First-principles data

At the DFT (PBEsol) level, the nickel silicide Ni4Si [I4/m] shows an average volume per atom of 10.4 Å³/atom.
According to PET-OMAD-S (machine-learned potential), ScRu4Sn6 intermetallic [I-42m] has an average volume per atom of 20.3 Å³/atom.
According to r2SCAN meta-GGA, LaMgPd2Hg [F222] has an average volume per atom of 21.6 Å³/atom.
At the DFT (PBEsol) level, Ga3Al2As4Sb [C2] shows an average volume per atom of 23.9 Å³/atom.
At the DFT (PBEsol) level, the cesium iodide CsI4 [P21/c] shows an average volume per atom of 45.4 Å³/atom.
According to DFT (PBEsol), Mg3ZnO4 [Cm] has an average volume per atom of 11.8 Å³/atom.
According to DFT (PBEsol), the calcium lanthanum gallium nitride Ca2LaGaN [Cmmm] has an average volume per atom of 23.0 Å³/atom.
According to r2SCAN meta-GGA, In8Ga [I4/mmm] has an average volume per atom of 25.5 Å³/atom.